* Zr adatom on Al-terminated D023 Al3Zr(110), most stable termination, unreconstructed: DFT-r2SCAN (remark: not checked against measurements; its lowest form is Zr on Al's site plus Al adatom; uses lower magnetic states in which it wasn't relaxed) Vineyard attempt frequency along [-110] 5.4 THz, ν_imag at the saddle point (magnitude), along [-110] 1.5 THz